CsNaThF6 (R-3) by DFT-r2SCAN => calculated smallest direct band-gap energy Eg,dir 7.43 eV
Sc2Zr2NiC5 (Cm, monoclinic) by DFT-r2SCAN => formation energy from the elements -0.62 eV atom⁻¹